At the HSE06-D3//r2SCAN+rVV10 level, acetylacetone (enol) adsorbed on β-Si3N4(0001) with 6.0 F and 6.0 NH per nm² (associative (non-dissociative) adsorption at 0.67 nm⁻²) (remark: not checked against measurements) shows an E$_{slab}$+ads − E$_{slab}$ − E$_{ads}$,free of -0.58 eV.